Calculations on Pb2STe (R3m) (+1% biaxial strain in the (0001) plane) with r2SCAN yield a strain normal to the (0001) plane of -1.050 %.